DFT-HSE06 gives the (100) surface of KNOF2 (space group Pnma) (film 6.9 angstroms in thickness) an electron affinity (EA) of 2.49 eV. DFT-PBEsol predicts that phosphorus replacing tellurium in a sheet of MoSeTe (substituted fraction x = 1/12) (remark: doubtful) has an electron affinity (EA) of 4.88 eV. DFT-r2SCAN gives the neutral sulfur vacancy (site 9 of 9) in a sheet of HfSn4S9Se (cell size N_atoms = 30) an electron affinity (EA) of 5.23 eV. DFT (LDA) gives a (11-20) film of Sr2AsI (about 9 Å thick (on the ordered crystal's own axes)) an electron affinity (EA) of 2.72 eV.